NH3 adsorbate on Ru(0001) precovered with acetylacetonate (acac) at an areal density of 2.5 nm⁻², 1.59 nm² cell, acac: acetylacetonate; rev-vdW-DF2; minimum adsorbate–surface N–Ru distance: 2.13 Å; N–H bond length in the adsorbate: 1.03 Å